Computed values

When the scandium indium aluminum nitride Sc₂InAl₂N₅ (space group Imm2, no. 44) is calculated with MACE-MPA-0 (machine-learned potential), the lowest optical phonon at the zone centre (negative if imaginary) is -181.9 cm⁻¹.
We ran PBEsol on Mo2CrRuN4 (space group P3m1) and found that its lowest optical phonon at the zone centre (negative if imaginary) is 63.57 cm⁻¹.
When Pt3Pd (space group P63/mmc) is calculated with MACE-MPA-0 (machine-learned potential), the lowest optical phonon at the zone centre (negative if imaginary) is 21.14 cm⁻¹.
We ran PBEsol on Mg₇Sn intermetallic (space group I4/mmm, no. 139) and found that its lowest optical phonon at the zone centre (negative if imaginary) is 89.37 cm⁻¹.
We ran MEAM (force field) on D022-TiNi₃ and found that its lowest optical phonon at the zone centre (negative if imaginary) is 146.3 cm⁻¹.
We ran PET-MAD-S 1.6 (machine-learned potential) on Ca₂Ag₆Zn intermetallic (space group P3̄m1, no. 164) and found that its lowest optical phonon at the zone centre (negative if imaginary) is 61.35 cm⁻¹.
When the iridium copper oxide Ir₂CuO₆ (space group P4₂/mnm, no. 136) is calculated with PBEsol, the lowest optical phonon at the zone centre (negative if imaginary) is 88.78 cm⁻¹.
We ran PBEsol on the potassium manganese chloride KMnCl₃ (space group P4/mbm, no. 127) (remark: not the ground state) and found that its lowest optical phonon at the zone centre (negative if imaginary) is 35.90 cm⁻¹.
When the cesium indium bismuth iodide Cs₂InBiI₆ (space group R3̄, no. 148) is calculated with PET-OMat-S (machine-learned potential), the lowest optical phonon at the zone centre (negative if imaginary) is 10.48 cm⁻¹.
We ran PBEsol on CdSbO₂Cl (space group P2₁/m, no. 11) and found that its lowest optical phonon at the zone centre (negative if imaginary) is 68.55 cm⁻¹.
We ran SevenNet-0 (machine-learned potential) on Sc₂AsS (space group R3̄m, no. 166) and found that its lowest optical phonon at the zone centre (negative if imaginary) is 97.75 cm⁻¹.
We ran PBEsol on the francium potassium chromium oxide FrK₂CrO₄ (space group I4̄2m, no. 121) and found that its lowest optical phonon at the zone centre (negative if imaginary) is 58.94 cm⁻¹.
When Ca3Sc2HfAs6 (space group C2/m) is calculated with PBEsol, the lowest optical phonon at the zone centre (negative if imaginary) is 86.67 cm⁻¹.
When Ga₂Sn₂Bi intermetallic (space group I4/mmm, no. 139) is calculated with PBEsol, the lowest optical phonon at the zone centre (negative if imaginary) is 52.72 cm⁻¹.
We ran PBEsol on MoSi3C4 (space group Cm) and found that its lowest optical phonon at the zone centre (negative if imaginary) is 144.4 cm⁻¹.
We ran PBEsol on Pt3Cu4 (space group I4/mmm) and found that its lowest optical phonon at the zone centre (negative if imaginary) is 61.73 cm⁻¹.